Simulation summary

crystal & system & theory & remark & local spin population from Voronoi analysis [electrons] & N$_{d}$↑ − N$_{d}$↓ in the atom's PAW sphere [electrons] \\
\hline
ferroelectric orthorhombic hafnium oxide & Y–Y complex (Y$_{\mathrm{Hf}}$–Y$_{\mathrm{Hf}}$), charge -1, spin 1/2, about C1 symmetry, nucleus: Y with 8 O at 2.15 to 3.02 Å, part of the defect, 2.38 Å from the atom with the most spin & HSE & this charge is never the stable one; the electron may be partly the host's own & -0.002 & -0.004 \\